DFT results

[DFT (PBEsol)] alpha-Ti, substitutional Mg, substituted fraction x = 1/36: electronic DOS in a window of about ±0.4 eV centered on the Fermi energy = 1.255 states/eV per atom
[r2SCAN meta-GGA] MnFe2Co2Ni7 (space group P4/mmm): electronic DOS in a window of about ±0.4 eV centered on the Fermi energy = 0.602 states/eV per atom, degree of spin polarisation around E_F = -49.66 %, maximum local spin moment = 3.563 μ_B